Q: What does r2SCAN+rVV10 give for the reaction C (adatom) + Si (top layer) → C (top layer) + Si (adatom) (incorporation of an adatom) on clean Si(001)-2×1, strained by −1.5% in its plane (2.29 nm² cell)?
A: The average C adatom–substrate bond length is 1.81 Å and the average bond length between C in the topmost layer and the host atoms is 1.84 Å.